Simulation summary

LDA run on Na2CdSnO4 (I-4) (remark: doubtful) finished: harmonic mean of the directional hole effective masses = 1.134 m₀
r2SCAN run on Rb2PbCl6 (P-3m1, #164) (remark: doubtful) finished: harmonic mean of the directional hole effective masses = 1.705 m₀
r2SCAN run on K2LiIrCl6 (I4/m, #87) finished: harmonic mean of the directional hole effective masses = 3.056 m₀, shear modulus (VRH average) = 10.55 GPa, Young's modulus (Voigt–Reuss–Hill average) = 28.17 GPa, C11 = 48.92 GPa, C12 = 16.59 GPa
N12 run on LiLaSn2O6 (R3) finished: harmonic mean of the directional hole effective masses = 2.175 m₀
r2SCAN+D3(BJ)-ATM run on CsSbCl6 (R-3, #148) (remark: doubtful) finished: harmonic mean of the directional hole effective masses = 3.175 m₀
r2SCAN run on MgLiCuSnS4 (I-4, #82) finished: harmonic mean of the directional hole effective masses = 0.954 m₀, highest Γ-point phonon frequency of the simulation cell = 381.8 cm-1, energy of mixing ΔE_mix (reference states: MgCu2SnS4 and MgLi2SnS4, both in space group I-42m) = 2.022 meV per atom
r2SCAN run on Ga2Al3P4As (Imm2, #44) finished: harmonic mean of the directional hole effective masses = 0.290 m₀
r2SCAN run on Ba2Sb2S5 (P21/c, #14) finished: harmonic mean of the directional hole effective masses = 0.867 m₀
HSE06 run on GaB2AlN3As (Pm, #6) finished: harmonic mean of the directional hole effective masses = 0.379 m₀, highest Γ-point phonon frequency of the simulation cell = 961.0 cm-1
AM05 run on Na2CdGeS4 (I-4, #82) (remark: doubtful) finished: harmonic mean of the directional hole effective masses = 1.372 m₀
LDA run on Cs2RbNbSe3Te (Cm, #8) finished: harmonic mean of the directional hole effective masses = 1.619 m₀, energy of mixing ΔE_mix (reference states: Rb3NbSe3Te and Cs3NbSe3Te, both in space group R3m) = 2.577 meV per atom
r2SCAN+rVV10 run on YTeI (Pmmn, #59) (remark: doubtful) finished: harmonic mean of the directional hole effective masses = 0.456 m₀
HSE06 run on MoW3O12 (P1, #1) (remark: doubtful) finished: harmonic mean of the directional hole effective masses = 1.639 m₀
WC run on CaPdP2O6 (R3, #146) (remark: doubtful) finished: harmonic mean of the directional hole effective masses = 2.700 m₀
r2SCAN run on CsNa2P (R3m, #160) finished: harmonic mean of the directional hole effective masses = 0.809 m₀
PBEsol run on orthorhombic YInO3 finished: harmonic mean of the directional hole effective masses = 1.188 m₀, shear modulus (VRH average) = 57.90 GPa, Young's modulus (Voigt–Reuss–Hill average) = 154.7 GPa, highest Γ-point phonon frequency of the simulation cell = 613.5 cm-1, Poisson's ratio (Voigt–Reuss–Hill average) = 0.336, aggregate compressional wave velocity VP = 5.997 km s⁻¹